Simulation summary

Ca6ZrO8 in No. 225 by r²SCAN -> shear modulus G 73 GPa, Young's modulus of elasticity 180 GPa
Ba15BiCu8W8O48 in No. 1 by r2SCAN+U -> shear modulus G 56 GPa, Young's modulus of elasticity 146 GPa